Calculated properties

formula & symmetry & theory & formation energy per atom [eV per atom] \\
\hline
La$_2$Pt$_3$Ge & Pmm2, no. 25 & DFT-r2SCAN & -1.16 \\
Tl9InTe6 & I4/m & r2SCAN+rVV10 & -0.37 \\
Sc$_2$Ni$_5$GaB$_2$ & P4/mbm, no. 127 & DFT-r2SCAN & -0.52 \\
BaPdBi & P63/mmc & r2SCAN+rVV10 & -0.84 \\
BaAu2Bi4 & P42/mnm & r2SCAN+rVV10 & -0.34 \\
La$_6$Sn$_2$Te$_3$Se & C2/m, no. 12 & r2SCAN+rVV10 & -1.65 \\
Co$_8$NiSi$_4$B$_2$ & I$\bar{4}$2m, no. 121 & DFT-r2SCAN & -0.36 \\
Hf$_2$ZrIr$_2$CuAl$_3$ & Amm2, no. 38 & DFT-r2SCAN & -0.82 \\
Ti$_2$Ni$_3$CuAl$_2$ & P3m1, no. 156 & DFT-r2SCAN & -0.51 \\
Mg3Ag2Zn & Cmmm & DFT-r2SCAN & -0.17 \\
Y$_3$Al$_{11}$ & Immm, no. 71 & DFT-r2SCAN & -0.37 \\
Hf3Sn & Pm-3m & DFT-r2SCAN & -0.27 \\